Calculated properties

Ga5InN6 (space group P3m1), -0.5% biaxial strain in the (0001) plane; r²SCAN; direction-averaged hole mass mh (harmonic mean): 0.604 m₀; strain energy: 0.770 meV/atom; ⟨σ∥⟩ (tension positive): -2.046 GPa
WGeO4 (space group Pnna), (010) in-plane biaxial strain of -0.5%; GGA-PBE (remark: doubtful); direction-averaged hole mass mh (harmonic mean): 2.965 m₀
Al2BaB2O7 (space group R32), (0001) in-plane biaxial strain of +3%; GGA-PBEsol (remark: doubtful); direction-averaged hole mass mh (harmonic mean): 3.849 m₀
TiO2-II, uniaxial [010] strain of -3%; GFN1-xTB (tight binding); direction-averaged hole mass mh (harmonic mean): 0.988 m₀; strain energy: 4.950 meV/atom; uniaxial tensile stress (negative in compression): -5.860 GPa [expt.: unstrained TiO2 (anatase, I41/amd): hole mass 0.8 m_e (298 K)]
Mg6CdZnSe8 (space group Cmmm); r²SCAN; direction-averaged hole mass mh (harmonic mean): 0.438 m₀
LaHO2 (space group P21/m), -3% biaxial strain in the (001) plane; GGA-PBEsol; direction-averaged hole mass mh (harmonic mean): 3.076 m₀; strain energy: 12.22 meV/atom; ⟨σ∥⟩ (tension positive): -4.928 GPa
Al4Cu3LiO8 (space group C2); GGA-PBEsol (remark: doubtful); direction-averaged hole mass mh (harmonic mean): 6.538 m₀
In2Sc2YN5 (space group Amm2); GGA-PBE (remark: doubtful); direction-averaged hole mass mh (harmonic mean): 0.330 m₀
Ta2O5 (space group Pmmn), -0.75% biaxial strain in the (100) plane; GGA-PBE; direction-averaged hole mass mh (harmonic mean): 2.198 m₀; strain energy: 1.934 meV/atom; ⟨σ∥⟩ (tension positive): -2.564 GPa
Ta2MgLi2O7 (space group I4/mmm); GGA-PBE (remark: doubtful); direction-averaged hole mass mh (harmonic mean): 2.012 m₀
ZnNa2S2 (space group Ibam); LDA; direction-averaged hole mass mh (harmonic mean): 0.642 m₀
ZnPbO2 (space group P4mm), uniaxial [110] strain of -1.2%; LDA (remark: doubtful); direction-averaged hole mass mh (harmonic mean): 0.847 m₀
NbTaLi2O6 (space group R3), +2.25% biaxial strain in (0001), no Poisson relaxation; GGA-PBE; direction-averaged hole mass mh (harmonic mean): 2.012 m₀; strain energy: 7.290 meV/atom; ⟨σ∥⟩ (tension positive): 4.902 GPa
LiOH (space group P4/nmm), +2% biaxial strain in the (001) plane, other dimensions held; r2SCAN+D4; direction-averaged hole mass mh (harmonic mean): 1.947 m₀; strain energy: 1.378 meV/atom; ⟨σ∥⟩ (tension positive): 1.746 GPa
wurtzite AlN; r²SCAN; direction-averaged hole mass mh (harmonic mean): 0.672 m₀
Zr4GeO10 (space group R-3m); r²SCAN; direction-averaged hole mass mh (harmonic mean): 1.428 m₀